Computed values

## tetragonal HfO2
PBE results
remark: doubtful: it includes the strain energy of another functional's geometry
total energy with respect to the Pca21 structure: 22.24 meV/atom